Q: What does r2SCAN on HSE06 geometries give for Hf on Si's site next to O on N's site in beta-Si3N4 (P63/m) (charge 0, spin 1/2, on the N site with 3 Si at a mean 1.73 Å, about Cs symmetry, nucleus: Si with 4 N at 1.73 to 1.74 Å, 4.64 Å from the atom with the most spin) (remark: this charge is never the stable one; the isotropic part lacks core polarization)?
A: The isotropic ²⁹Si hyperfine parameter A_iso is -50.2 MHz and the anisotropic ²⁹Si hyperfine constant b (A∥ = a + 2b) is -2.78 MHz.

Q: What does r2SCAN on HSE06 geometries give for B on Si's site next to Se on Si's site in diamond cubic Si (Fd-3m) (charge 0, spin 1/2, about Cs symmetry, nucleus: Si with 4 Si at 2.36 to 2.37 Å, 8.09 Å from the atom with the most spin) (remark: probably depends on the cell's size; the isotropic part lacks core polarization)?
A: The isotropic ²⁹Si hyperfine parameter A_iso is -13.9 MHz and the anisotropic ²⁹Si hyperfine constant b (A∥ = a + 2b) is -0.35 MHz.

Q: What does HSE give for the B–Al complex (B_Si–Al_Si) in 4H-SiC (4H polytype, charge -1, spin 1/2, on the hexagonal site of Si and the quasi-cubic site of Si, about Cs symmetry, nucleus: Si with 4 C at 1.86 to 1.89 Å, 1.86 Å from the atom with the most spin) (remark: the isotropic part lacks core polarization)?
A: The isotropic ²⁹Si hyperfine parameter A_iso is 26.8 MHz and the anisotropic ²⁹Si hyperfine constant b (A∥ = a + 2b) is 0.68 MHz.

Task: estimate the r2SCAN on HSE06 geometries result for a substitutional Tc impurity at the Si site in zincblende Si₀.₅Ge₀.₅ (an ordered alloy, charge 0, spin 1/2, about D2d symmetry, nucleus: Si with 4 Ge at 2.40 Å, 7.84 Å from the atom with the most spin, mean of 4 alike) (remark: the isotropic part lacks core polarization).
Answer: isotropic ²⁹Si hyperfine parameter A_iso -1.51 MHz and anisotropic ²⁹Si hyperfine constant b (A∥ = a + 2b) -0.25 MHz

Task: estimate the HSE result for La on Hf's site in HfSiO4 (I41/amd) (charge 0, spin 1/2, about C1 symmetry, nucleus: Si with 4 O at 1.61 to 1.66 Å, 2.85 Å from the atom with the most spin) (remark: the defect's images may have set the spin's place; the isotropic part lacks core polarization).
Answer: isotropic ²⁹Si hyperfine parameter A_iso 12.6 MHz and anisotropic ²⁹Si hyperfine constant b (A∥ = a + 2b) -0.55 MHz

Q: What does DD-PBE0 on HSE06 geometries give for a substitutional Ni impurity at the Si site in Si₂N₂O (Cmc2₁) (charge -1, spin 3/2, about C1 symmetry, nucleus: Si with 1 O at 1.59 Å and 3 N at 1.73 to 1.74 Å, 3.15 Å from the atom with the most spin) (remark: the isotropic part lacks core polarization)?
A: The isotropic ²⁹Si hyperfine parameter A_iso is -4.47 MHz and the anisotropic ²⁹Si hyperfine constant b (A∥ = a + 2b) is -0.99 MHz.